Calculated properties

When SiHF3(ads) → SiF3(ads) + H(ads) on the Mo(110) surface is calculated with harmonic transition-state theory on RPBE//rev-vdW-DF2 (remark: it probably has a faster way to split; no saddle, as the path falls straight to the products), the log10 of the reverse rate constant in s⁻¹ at 300 °C, per site at unit coverages is 2.0 and the base-10 logarithm of the reactive sticking coefficient at 300 °C is -4.6.